DFT results

We ran PBEsol on a (0001) slab of karelianite (V2O3) (9.5 Å thin film) and found that its average nearest-neighbour interatomic distance is 1.877 Å, its film thickness t from the outermost nuclear positions is 8.292 Å and its smallest interatomic separation is 1.769 Å.
We ran PBEsol on the (110) inverse Heusler Mn2CoAl surface (4.0 Å thin film) and found that its average nearest-neighbour interatomic distance is 2.486 Å, its film thickness t from the outermost nuclear positions is 2.956 Å and its smallest interatomic separation is 2.456 Å.
We ran r2SCAN+D3(BJ) on a sheet of In2SeS [P63mc] (3 layers) and found that its average nearest-neighbour interatomic distance is 2.582 Å, its thickness between the outermost atoms is 21.89 Å and its average layer-to-layer distance is 8.333 Å.
We ran PBE on the (111) fluorite-type CoSi2 surface (9.3 Å thin film) and found that its average nearest-neighbour interatomic distance is 2.308 Å, its film thickness t from the outermost nuclear positions is 7.666 Å and its smallest interatomic separation is 2.292 Å.
When the (010) surface of Nb2Cr2CN [P21/m] (7.6 Å film) is calculated with PBEsol (remark: doubtful), the average nearest-neighbour interatomic distance is 2.006 Å, the film thickness t from the outermost nuclear positions is 6.275 Å and the smallest interatomic separation is 1.891 Å.
We ran PBEsol on the (100) Ti2CN surface [Pmmn, no. 59] (7.5 Å thin film) and found that its average nearest-neighbour interatomic distance is 2.036 Å, its film thickness t from the outermost nuclear positions is 6.026 Å and its smallest interatomic separation is 1.969 Å.
When a 2D slab of ordered Zr0.5Ti0.5SSe [Pm, no. 6] (2 layers thick) is calculated with PBE+D3(BJ), the average nearest-neighbour interatomic distance is 2.497 Å, the thickness between the outermost atoms is 8.906 Å and the average layer-to-layer distance is 5.832 Å.
When a film with its surfaces parallel to the (11-20) planes of Ta2CS (thickness t ≈ 8 Å (ordered-cell indices), Si substitution at the outermost C sites) is calculated with PBEsol, the average nearest-neighbour interatomic distance is 2.264 Å, the thickness between the outermost atoms is 7.690 Å and the substituent–host nearest-neighbor distance in the film is 2.508 Å.
When the (100) TaV surface [Cmmm, no. 65] (9.7 Å thin film) is calculated with PBE, the average nearest-neighbour interatomic distance is 2.625 Å, the film thickness t from the outermost nuclear positions is 7.816 Å and the smallest interatomic separation is 2.549 Å.
When the (010) ordered Mg0.8Cd0.2O surface [Immm, no. 71] (6.6 Å thin film) is calculated with PBE, the average nearest-neighbour interatomic distance is 2.147 Å, the film thickness t from the outermost nuclear positions is 4.700 Å and the smallest interatomic separation is 2.089 Å.
When the (10-10) Pd5Ni surface [P-3m1, no. 164] (9.6 Å thin film) is calculated with PBE, the average nearest-neighbour interatomic distance is 2.637 Å, the film thickness t from the outermost nuclear positions is 8.731 Å and the smallest interatomic separation is 2.514 Å.
When the (10-10) InAl2 surface [P-3m1, no. 164] (13.3 Å thin film) is calculated with PBE, the average nearest-neighbour interatomic distance is 2.859 Å, the film thickness t from the outermost nuclear positions is 12.06 Å and the smallest interatomic separation is 2.720 Å.
We ran PBEsol on the (110) CuIn4 surface [Ccce, no. 68] (8.2 Å thin film) and found that its average nearest-neighbour interatomic distance is 2.587 Å, its film thickness t from the outermost nuclear positions is 6.490 Å and its smallest interatomic separation is 2.564 Å.
We ran PBEsol on the (001) KAgSiO3 surface [C2/c, no. 15] (10.0 Å thin film) and found that its average nearest-neighbour interatomic distance is 1.860 Å, its film thickness t from the outermost nuclear positions is 10.45 Å and its smallest interatomic separation is 1.594 Å.
When a 2D slab of Tl2O [R-3m, no. 166] (3 layers thick) is calculated with r2SCAN+D3(BJ), the average nearest-neighbour interatomic distance is 2.533 Å, the thickness between the outermost atoms is 15.93 Å and the average layer-to-layer distance is 6.444 Å.
We ran PBE on the (001) surface of Co2GeSi [P21] (13.6 Å film) and found that its average nearest-neighbour interatomic distance is 2.312 Å, its film thickness t from the outermost nuclear positions is 12.95 Å and its smallest interatomic separation is 2.220 Å.
We ran PBE on the (110) CoNiSi4 surface [I41/amd, no. 141] (3.8 Å thin film) and found that its average nearest-neighbour interatomic distance is 2.304 Å, its film thickness t from the outermost nuclear positions is 2.099 Å and its smallest interatomic separation is 2.292 Å.
When the (110) surface of Ni [Fm-3m] (9.8 Å film) is calculated with PBEsol, the average nearest-neighbour interatomic distance is 2.382 Å, the film thickness t from the outermost nuclear positions is 8.368 Å and the smallest interatomic separation is 2.353 Å.
We ran PBE on the (010) La2NiSnO6 surface [P21/c, no. 14] (11.6 Å thin film) and found that its average nearest-neighbour interatomic distance is 2.118 Å, its film thickness t from the outermost nuclear positions is 10.70 Å and its smallest interatomic separation is 1.980 Å.
We ran PBEsol on the (110) surface of BaGe5 [Imma] (6.3 Å film) and found that its average nearest-neighbour interatomic distance is 2.684 Å, its film thickness t from the outermost nuclear positions is 5.783 Å and its smallest interatomic separation is 2.512 Å.
When a 2D slab of FeS [P4/nmm, no. 129] (3 layers thick) is calculated with PBE+D3(BJ) (remark: doubtful), the average nearest-neighbour interatomic distance is 2.160 Å, the thickness between the outermost atoms is 12.30 Å and the average layer-to-layer distance is 4.925 Å.
We ran PBE on the (110) GeSe2 surface [I-42d, no. 122] (6.4 Å thin film) and found that its average nearest-neighbour interatomic distance is 2.318 Å, its film thickness t from the outermost nuclear positions is 6.789 Å and its smallest interatomic separation is 2.218 Å.
We ran PBEsol on the (110) surface of zinc-blende GaN [F-43m] (9.6 Å film) and found that its average nearest-neighbour interatomic distance is 1.905 Å, its film thickness t from the outermost nuclear positions is 8.029 Å and its smallest interatomic separation is 1.845 Å.
When the (001) B20 CoGe surface (11.6 Å thin film) is calculated with PBE, the average nearest-neighbour interatomic distance is 2.373 Å, the film thickness t from the outermost nuclear positions is 10.23 Å and the smallest interatomic separation is 2.329 Å.
When the (110) ordered Al0.5Ga0.5As surface [P4/mmm, no. 123] (5.4 Å thin film) is calculated with PBE, the average nearest-neighbour interatomic distance is 2.566 Å, the film thickness t from the outermost nuclear positions is 3.390 Å and the smallest interatomic separation is 2.544 Å.
We ran PBEsol on the (100) SbVTe4 surface [Pmn21, no. 31] (3.6 Å thin film) and found that its average nearest-neighbour interatomic distance is 2.531 Å, its film thickness t from the outermost nuclear positions is 5.722 Å and its smallest interatomic separation is 2.459 Å.
When the (100) AgCuAs2S2 surface [Pmn21, no. 31] (7.8 Å thin film) is calculated with PBE, the average nearest-neighbour interatomic distance is 2.303 Å, the film thickness t from the outermost nuclear positions is 6.364 Å and the smallest interatomic separation is 2.231 Å.
When the (100) surface of orthorhombic NiGe [Pnma] (5.2 Å film) is calculated with LDA, the average nearest-neighbour interatomic distance is 2.301 Å, the film thickness t from the outermost nuclear positions is 4.632 Å and the smallest interatomic separation is 2.265 Å.
When the (001) TaGeSi surface [C2, no. 5] (20.0 Å thin film) is calculated with PBEsol, the average nearest-neighbour interatomic distance is 2.577 Å, the film thickness t from the outermost nuclear positions is 18.62 Å and the smallest interatomic separation is 2.524 Å.
When the (110) FeCo surface [Pm-3m, no. 221] (11.9 Å thin film) is calculated with PBEsol, the average nearest-neighbour interatomic distance is 2.390 Å, the film thickness t from the outermost nuclear positions is 9.971 Å and the smallest interatomic separation is 2.324 Å.
We ran PBE+D3(BJ) on a 2D slab of Janus SnSSe (1L) and found that its average nearest-neighbour interatomic distance is 2.641 Å, its thickness between the outermost atoms is 3.085 Å and its cell parameter a is 3.744 Å.
When the (100) surface of CoNi2Si6 [I4/mmm] (3.8 Å film) is calculated with PBE, the average nearest-neighbour interatomic distance is 2.276 Å, the film thickness t from the outermost nuclear positions is 2.831 Å and the smallest interatomic separation is 2.211 Å.